Calculated properties

Cu2ZnO4 [I41/a, No. 88] by SCAN (remark: doubtful: it includes the strain energy of another functional's geometry) → enthalpy of formation -0.91 eV per atom
HgCd5S4Te2 [P3m1] by SCAN (remark: doubtful: it includes the strain energy of another functional's geometry) → enthalpy of formation -0.59 eV per atom
Co6N [P-31m], spins ferromagnetic by RPA@PBEsol (remark: doubtful: it includes the strain energy of another functional's geometry) → enthalpy of formation 0.14 eV per atom
Sr12Ag2TlIn [Cmmm, No. 65] by mBEEF (remark: doubtful: it includes the strain energy of another functional's geometry) → enthalpy of formation -0.21 eV per atom
CrPt12 [Im-3] by optB86b-vdW (remark: not the ground state; doubtful: it includes the strain energy of another functional's geometry) → enthalpy of formation 0.02 eV per atom
Sn8Se5STe2 [F222, No. 22] by DFT-LDA (remark: doubtful: it includes the strain energy of another functional's geometry) → enthalpy of formation -0.43 eV per atom
B3AlN3Sb [Pm, No. 6] by optPBE-vdW (remark: doubtful: it includes the strain energy of another functional's geometry) → enthalpy of formation -0.33 eV per atom
ZrTa3O6 [R-3] by r2SCAN meta-GGA → enthalpy of formation -2.90 eV per atom
LaRuGe2 [P21/m, No. 11] by OFR2 (remark: doubtful: it includes the strain energy of another functional's geometry) → enthalpy of formation -0.73 eV per atom
ScPt2Ga [P4/mmm, No. 123] by MACE-MPA-0 (machine-learned potential) → enthalpy of formation -0.97 eV per atom
Ca2Ag [I4/mcm, No. 140] by r2SCAN meta-GGA → enthalpy of formation -0.22 eV per atom
Fe3Ir8 [C2/m, No. 12] by MACE-MPA-0 (machine-learned potential) → enthalpy of formation -0.05 eV per atom
Y4Po3Te [Pm-3m] by mBEEF → enthalpy of formation -1.09 eV per atom
HfPtCuIn [F-43m, No. 216] by vdW-DF3-opt2 → enthalpy of formation -0.56 eV per atom
Ni5Al4Ge [P4/mmm] by DFT (PBEsol) → enthalpy of formation -0.57 eV per atom
Sc3Te2S2 [C2/m, No. 12] by N12 (remark: doubtful: it includes the strain energy of another functional's geometry) → enthalpy of formation -1.45 eV per atom
CaAuP [I-4m2, No. 119] by PET-OMat-S (machine-learned potential) → enthalpy of formation -0.81 eV per atom
Ba5Sb2OSe [P4/mmm] by r2SCAN meta-GGA → enthalpy of formation -1.88 eV per atom
IrCo7 [Fm-3m, No. 225] by r2SCAN meta-GGA → enthalpy of formation -0.02 eV per atom
Ti3Ga5 [Pmmm, No. 47] by SevenNet-l3i5 (machine-learned potential) → enthalpy of formation -0.45 eV per atom
Fe7Pb [I4/mmm] by r2SCAN meta-GGA → enthalpy of formation 0.18 eV per atom
Sr4ZnCdGe4O2S12 [P-4, No. 81] by HSE06 hybrid DFT → enthalpy of formation -1.37 eV per atom
ZrTiN2 [Cm, No. 8] by SevenNet-0 (machine-learned potential) → enthalpy of formation -1.71 eV per atom
AuCdGa2 [Cmcm] by r2SCAN+SOC (remark: doubtful: it includes the strain energy of another functional's geometry) → enthalpy of formation -0.12 eV per atom
Pd7Sn [Fm-3m, No. 225] by DFT-LDA (remark: doubtful: it includes the strain energy of another functional's geometry) → enthalpy of formation -0.26 eV per atom
CdHgZn4O6 [P3m1, No. 156] by DFT (PBEsol) → enthalpy of formation -1.16 eV per atom
PdAu2F5 [C2/m, No. 12] by SevenNet-l3i5 (machine-learned potential) (remark: doubtful: it relaxed to a cell whose proportions differ from the given one's by over 8%) → enthalpy of formation -0.95 eV per atom
ZrRuSi [Pnma, No. 62] by DFT (PBEsol) → enthalpy of formation -0.96 eV per atom
FeMg2Al3Ga3 [P-62m, No. 189] by MS-B86bl (remark: doubtful: it includes the strain energy of another functional's geometry) → enthalpy of formation 0.00 eV per atom
MnFeGe2 [P4/mmm] by WC (remark: doubtful: it includes the strain energy of another functional's geometry) → enthalpy of formation -0.03 eV per atom
Pd5Ge [C2/m, No. 12] by MS-PBEl (remark: doubtful: it includes the strain energy of another functional's geometry) → enthalpy of formation -0.35 eV per atom
Ti2Mn3Au [P63/mmc, No. 194] by r2SCAN meta-GGA → enthalpy of formation 0.00 eV per atom